Computed values

* Zr3Zn [Pm-3n]: r2SCAN meta-GGA electronic density of states near the Fermi level (within about 0.2 eV) 0.857 states/eV per atom
* CsCl-type MnPd, under biaxial strain of -2.4% in the (001) plane: rev-vdW-DF2 (remark: not the ground state) electronic density of states near the Fermi level (within about 0.2 eV) 0.550 states/eV per atom, mean carrier speed at the Fermi energy 4.731 10⁵ m/s, electron spin polarization in an energy window around E_F -54.41 %, largest local magnetic moment (spin contribution) 3.911 μB [lab value: unstrained MnPd (CuAuI type, P4/mmm): ordered moment 4.4 μB (for Mn, 298 K, neutron diffraction)]
* CaLuS2 [R-3m]: SCAN electronic density of states near the Fermi level (within about 0.2 eV) 0.311 states/eV per atom, mean carrier speed at the Fermi energy 7.091 10⁵ m/s
* Rh3Zn [Pm-3m]: DFT-LDA electronic density of states near the Fermi level (within about 0.2 eV) 1.126 states/eV per atom, mean carrier speed at the Fermi energy 3.348 10⁵ m/s
* TaWGeSi3 [P4mm], -0.8% biaxial strain in the (100) plane: r2SCAN+SOC electronic density of states near the Fermi level (within about 0.2 eV) 0.208 states/eV per atom
* NiCu2Al [F-43m], at the lattice parameters of PtCu2Al: AM05 electronic density of states near the Fermi level (within about 0.2 eV) 0.441 states/eV per atom, mean carrier speed at the Fermi energy 7.641 10⁵ m/s, largest local magnetic moment (spin contribution) 0.000 μB
* Hf3S [R-3c], at the lattice parameters of Ti3S: MS1 electronic density of states near the Fermi level (within about 0.2 eV) 0.469 states/eV per atom
* MoCuAl2 [P4/mmm]: r2SCAN meta-GGA electronic density of states near the Fermi level (within about 0.2 eV) 0.338 states/eV per atom, mean carrier speed at the Fermi energy 5.295 10⁵ m/s, electron spin polarization in an energy window around E_F 36.71 %, largest local magnetic moment (spin contribution) 0.545 μB, polarization-averaged intraband plasma energy 4.918 eV, intraband plasma frequency ω_p (E ∥ ab) 4.701 eV
* TiCu3Al4 [P4/mmm], at the lattice parameters of TiCu3Zn4: DFT (PBEsol) electronic density of states near the Fermi level (within about 0.2 eV) 0.571 states/eV per atom
* YVCu2Te4 [P2/m]: PBEsol+SOC electronic density of states near the Fermi level (within about 0.2 eV) 0.552 states/eV per atom, largest local magnetic moment (spin contribution) 2.204 μB, largest magnitude of the atomic orbital moment μ_L 0.044 μB
* YRuSi [P4/nmm], on the lattice of YFeSi: DFT (PBEsol) electronic density of states near the Fermi level (within about 0.2 eV) 0.769 states/eV per atom
* LaPd4Zn [F-43m]: HISS electronic density of states near the Fermi level (within about 0.2 eV) 0.306 states/eV per atom